Q: What does r²SCAN+rVV10//rev-vdW-DF2 give for the reaction Ir(acac)3(g) + 3 chd(g) → Ir(s) + 7/2 C6H6(g) + 6 CH3CHO(g) (acac: acetylacetonate, chd: 1,3-cyclohexadiene) (remark: this method missed its lab check, putting depositions too far uphill)?
A: The ΔE_elec of reaction is 1.15 eV, the Gibbs free energy of reaction at 200 °C and 1 bar partial pressure of each gas is -3.82 eV, the Gibbs free energy of reaction at 300 °C and 1 bar partial pressure of each gas is -4.74 eV and the Gibbs free energy of reaction at 400 °C and 1 bar partial pressure of each gas is -5.66 eV.

Task: estimate the r²SCAN+rVV10//rev-vdW-DF2 result for the reaction 5 Mo(C6H6)2(g) + 6 SiH3Cl(g) → Mo5Si3(s) + 10 C6H6(g) + 3 SiCl2(g) + 9 H2(g) (remark: this method missed its lab check, putting depositions too far uphill).
Answer: ΔE_elec of reaction -6.11 eV, Gibbs free energy of reaction at 200 °C and 1 bar partial pressure of each gas -13.60 eV, Gibbs free energy of reaction at 300 °C and 1 bar partial pressure of each gas -15.07 eV and Gibbs free energy of reaction at 400 °C and 1 bar partial pressure of each gas -16.54 eV

Q: What does r²SCAN+rVV10//rev-vdW-DF2 give for the reaction MoCl5(g) + 13/6 SiH3CH3(g) → MoSi2(s) + 1/6 SiCl3CH3(g) + 2 CH4(g) + 9/2 HCl(g) (remark: this method missed its lab check, putting depositions too far uphill)?
A: The ΔE_elec of reaction is -2.04 eV, the Gibbs free energy of reaction at 200 °C and 1 bar partial pressure of each gas is -3.81 eV, the Gibbs free energy of reaction at 300 °C and 1 bar partial pressure of each gas is -4.19 eV and the Gibbs free energy of reaction at 400 °C and 1 bar partial pressure of each gas is -4.56 eV.

Q: What does rev-vdW-DF2 give for the reaction Cu(hfac)(vtms)(g) + 1/2 H2(g) → Cu(s) + Hhfac(g) + vtms(g) (Hhfac: hexafluoroacetylacetone (enol), hfac: hexafluoroacetylacetonate, vtms: vinyltrimethylsilane, SiC5H12) (remark: this method missed its lab check, putting depositions too far uphill)?
A: The ΔE_elec of reaction is -0.03 eV, the Gibbs free energy of reaction at 200 °C and 1 bar partial pressure of each gas is -0.55 eV, the Gibbs free energy of reaction at 300 °C and 1 bar partial pressure of each gas is -0.66 eV and the Gibbs free energy of reaction at 400 °C and 1 bar partial pressure of each gas is -0.77 eV.

Task: estimate the optB88-vdW//rev-vdW-DF2 result for the reaction Ti(CH3CH(CH3)O)4(g) + 1/2 [AlI3]2(g) + 3/2 H2(g) → TiAl(s) + 2 CH3CH(CH3)OH(g) + 2 CH3C(CH3)O(g) + 3 HI(g) (remark: this method missed its lab check, putting depositions too far uphill).
Answer: ΔE_elec of reaction 8.70 eV, Gibbs free energy of reaction at 200 °C and 1 bar partial pressure of each gas 5.31 eV, Gibbs free energy of reaction at 300 °C and 1 bar partial pressure of each gas 4.66 eV and Gibbs free energy of reaction at 400 °C and 1 bar partial pressure of each gas 4.03 eV

Q: What does RPBE//rev-vdW-DF2 give for the reaction Ni(dmap)2(g) + 3 SiH2Cl2(g) → NiSi2(s) + CH3N(CH3)CH2C(CH3)O(g) + CH3CHCH2(g) + CH3NCH2(g) + SiCl2(g) + H2(g) + 4 HCl(g) + H2O(g) (dmap: 1-dimethylamino-2-propoxide) (remark: this method missed its lab check, putting depositions too far uphill)?
A: The ΔE_elec of reaction is 3.38 eV, the Gibbs free energy of reaction at 200 °C and 1 bar partial pressure of each gas is -1.68 eV, the Gibbs free energy of reaction at 300 °C and 1 bar partial pressure of each gas is -2.63 eV and the Gibbs free energy of reaction at 400 °C and 1 bar partial pressure of each gas is -3.59 eV.

Q: What does optB88-vdW//rev-vdW-DF2 give for the reaction 2 Mo(C6H6)2(g) + (CH3)3CNH2(g) → Mo2N(s) + 5/2 C6H6(g) + CH3C(CH2)CH3(g) + 3 CH2CCH2(g) (remark: this method missed its lab check, putting depositions too far uphill)?
A: The ΔE_elec of reaction is 1.68 eV, the Gibbs free energy of reaction at 200 °C and 1 bar partial pressure of each gas is -1.87 eV, the Gibbs free energy of reaction at 300 °C and 1 bar partial pressure of each gas is -2.53 eV and the Gibbs free energy of reaction at 400 °C and 1 bar partial pressure of each gas is -3.19 eV.

Task: estimate the r²SCAN+rVV10//rev-vdW-DF2 result for the reaction Ti(N(CH3)2)2Cl2(g) + 8 SiH2I2(g) → TiSi2(s) + 4 SiI4(g) + 2 CH3NCH2(g) + 2 SiH3Cl(g) + 6 H2(g) (remark: this method missed its lab check, putting depositions too far uphill).
Answer: ΔE_elec of reaction 3.27 eV, Gibbs free energy of reaction at 200 °C and 1 bar partial pressure of each gas 0.58 eV, Gibbs free energy of reaction at 300 °C and 1 bar partial pressure of each gas 0.13 eV and Gibbs free energy of reaction at 400 °C and 1 bar partial pressure of each gas -0.34 eV